Simulation summary

AgNbPd2 (#123); r2SCAN meta-GGA; EFG V_zz (Nb) 0.19 ×10²¹ V/m²; electric field gradient asymmetry η at the niobium nucleus 0.00; magnitude of e²qQ/h at the Nb site 1.45 MHz; highest-frequency Nb NQR line 0.242 MHz; EFG V_zz (Pd) 0.96 ×10²¹ V/m²; electric field gradient asymmetry η at the palladium nucleus 0.00